Calculated properties

the Si-F cleavage reaction between the OH⁻ anion and halogen-etched silicon in aqueous media (cluster model: Si(SiH$_3$)$_3$-F) (1 M etchant, 2 more waters treated explicitly, associative channel) was studied in LC-ωPBE-D3(BJ)/SMD//B3LYP-D4 (remark: this method missed its lab check; no saddle was found, so a constrained structure stands in for it; in ωB97M-V/SMD it lies below a neighboring minimum, so is no barrier from that side), where its relative Gibbs energy of TS1 (Si-O bond forming and H transfer, 25 °C, separated reactants taken as zero) equals 35.9 kJ mol⁻¹.
Within ωB97M-V/SMD//B3LYP-D4, the aqueous reaction in which F⁻ breaks the Ge-Ge bond of the Ge model cluster GeF$_3$-GeH$_3$ (1 M etchant, 3 more waters treated explicitly, associative channel) (remark: this method missed its lab check; no saddle was found, so a constrained structure stands in for it; in ωB97M-V/SMD it lies below a neighboring minimum, so is no barrier from that side) is found to have a relative Gibbs energy of TS1 (Ge-F formation, 25 °C, separated reactants taken as zero) of 32.9 kJ mol⁻¹.
Ga–As bond oxidation in Ga(OH)$_2$(H$_2$O)-AsH$_2$ (GaAs cluster model) by aqueous Br$_2$ (stepwise oxidation mechanism, 3 additional explicit waters, etchant concentration 1 mol/L) was studied in ωB97M-V/C-PCM//B3LYP-D4 (remark: this method missed its lab check; no saddle was found, so a constrained structure stands in for it; includes the metal's uptake of water; the metal may hold too few waters), where its Gibbs energy of the first transition state relative to the separated reactants (As-Br forms and Br-Br breaks, 25 °C) equals 3.9 kJ/mol.
the wet-etch step in which H$_3$PO$_4$ in water breaks the Y-O bond of the Y$_2$O$_3$ cluster model Y(OH)$_2$(H$_2$O)-OY(OH)$_2$(H$_2$O) (microsolvated by 3 extra waters, 1 mol/L etchant, metal binds the entering ligand first) was studied in LC-ωPBE-D3(BJ)/SMD//B3LYP-D4 (remark: this method missed its lab check; no saddle was found, so a constrained structure stands in for it; in ωB97M-V/SMD it lies below a neighboring minimum, so is no barrier from that side; includes the metal's uptake of water; the metal may hold too few waters; forms with a further bridge, which can be much lower, were left out), where its relative Gibbs energy of TS1 (Y-O formation, 25 °C, separated reactants taken as zero) equals -120.5 kJ mol⁻¹.
Within ωB97M-V/SMD//B3LYP-D4, the aqueous cleavage of the Ge-Si bond of Ge(SiH3)(OH)2-SiH3 (a cluster model of SiGe) by water (helped by NH3) (3 further explicit waters, etchant at 1 mol/L, associative path) (remark: this method missed its lab check; in ωB97M-V/SMD it lies below a neighboring minimum, so is no barrier from that side) is found to have a relative Gibbs energy of TS1 (Ge-O bond forming and H transfer, 25 °C, separated reactants taken as zero) of 49.0 kJ mol⁻¹.
the aqueous cleavage of the Ge-O bond of GeH2(GeH3)-OH (a cluster model of germanium) by H2O2 (keeping its O-O bond) (1 M etchant, 3 more waters treated explicitly, associative channel) was studied in r2SCAN-D4/SMD//B3LYP-D4 (remark: this method missed its lab check; in ωB97M-V/SMD it lies below a neighboring minimum, so is no barrier from that side), where its ΔG‡(TS1) relative to separated reactants (Ge–O formation + 2 H transfers, 25 °C) equals 73.7 kJ mol⁻¹ and its ΔG‡ of TS2 (Ge–O scission with 2 H transfers, 25 °C) measured from the separated reactants equals 74.4 kJ mol⁻¹.
water attack on cluster-modeled SiO$_2$ (Si(OH)$_3$-OSi(OH)$_3$) with Si-O bond rupture in aqueous solution (3 additional explicit water molecules, pure water, associative mechanism) was studied in DLPNO-CCSD(T)/CBS//B3LYP-D4 plus ωB97M-V/SMD solvation (remark: this method missed its lab check; in ωB97M-V/SMD it lies below a neighboring minimum, so is no barrier from that side), where its ΔG‡(TS1) relative to separated reactants (Si–O formation + 2 H transfers, 25 °C) equals 88.6 kJ mol⁻¹ and its Gibbs energy of the Si–O cleavage/H-transfer transition state TS2 at 25 °C relative to the reactants at infinite separation equals 88.4 kJ mol⁻¹.
splitting of Si(CH$_3$)$_3$–OSiH$_3$ (a cluster mimicking low-k organosilica) at the Si–O bond by NH$_3$ under aqueous conditions (1 M etchant, 3 more waters treated explicitly, associative channel) was studied in ωB97M-V/SMD//B3LYP-D4 (remark: this method missed its lab check; in ωB97M-V/SMD it lies below a neighboring minimum, so is no barrier from that side), where its relative Gibbs energy of TS1 (Si-N formation, 25 °C, separated reactants taken as zero) equals 70.0 kJ mol⁻¹.
Within ωB97M-V/SMD//B3LYP-D4, the reaction Zr(OH)$_3$-OZr(OH)$_3$ + HO$_2$⁻ (aq, Zr-O cleavage, anion O-O bond kept, ZrO$_2$ cluster model) (microsolvated by 3 extra waters, 1 mol/L etchant, metal binds the entering ligand first) (remark: this method missed its lab check; no saddle was found, so a constrained structure stands in for it; includes the metal's uptake of water; the metal may hold too few waters; forms with a further bridge, which can be much lower, were left out) is found to have a relative Gibbs energy of TS1 (Zr-O formation, 25 °C, separated reactants taken as zero) of -66.8 kJ mol⁻¹.
Within PBE0-D3(BJ)/SMD//B3LYP-D4, the aqueous oxidation of the Ge-Ge bond of Ge(GeH3)F2-GeH3 (a cluster model of germanium) by HO2⁻ (3 further explicit waters, etchant at 1 mol/L, multistep oxidation) (remark: this method missed its lab check; no saddle was found, so a constrained structure stands in for it) is found to have a relative Gibbs energy of TS1 (Ge-O formation, 25 °C, separated reactants taken as zero) of 22.3 kJ mol⁻¹.
Within ωB97M-V/SMD//B3LYP-D4, F⁻-induced Si–Ge bond scission in the SiGe model cluster SiH(GeH$_3$)F-GeH$_3$ in water (1 M etchant, 3 more waters treated explicitly, associative channel) (remark: this method missed its lab check; no saddle was found, so a constrained structure stands in for it; in ωB97M-V/SMD it lies below a neighboring minimum, so is no barrier from that side) is found to have a relative Gibbs energy of TS1 (Si-F formation, 25 °C, separated reactants taken as zero) of 30.7 kJ mol⁻¹.
Within PBE0-D3(BJ)/SMD//B3LYP-D4, the aqueous cleavage of the Si-P bond of SiH2(OH)-PH2 (a cluster model of phosphorus-doped silicon) by HF2⁻ (1 M etchant, 3 more waters treated explicitly, associative channel) (remark: this method missed its lab check; no saddle was found, so a constrained structure stands in for it) is found to have a relative Gibbs energy of TS1 (Si-F formation, 25 °C, separated reactants taken as zero) of 47.5 kJ mol⁻¹.